Computed values

- orthorhombic Rh2CoCu3Ni2 (space group Fmm2): DFT (PBE) D_calc 9.695 g/cm³, average distance from each atom to its closest neighbor 2.552 Å, cell length a 5.254 Å, length of lattice vector b 8.445 Å, lattice constant c 8.844 Å, average bond length from Co to its 12 closest atoms 2.582 Å
- Pd2GeSi (space group Pmc21): DFT (PBEsol) D_calc 8.565 g/cm³, average distance from each atom to its closest neighbor 2.452 Å, cell length a 3.517 Å, length of lattice vector b 6.154 Å, lattice constant c 5.617 Å, average bond length from Pd to its 10 closest atoms 2.685 Å
- trigonal Ga4In4AsP3Sb4 (space group P3m1): DFT (PBE) D_calc 5.060 g/cm³, average distance from each atom to its closest neighbor 2.531 Å, cell length a 8.625 Å, lattice constant c 7.096 Å, average bond length from As to its 4 closest atoms 2.636 Å, average bond length from P to its 4 closest atoms 2.561 Å
- InSn (space group P4/mmm): DFT (PBE) D_calc 6.981 g/cm³, average distance from each atom to its closest neighbor 3.311 Å, average bond length from In to its 12 closest atoms 3.404 Å, average bond length from Sn to its 12 closest atoms 3.404 Å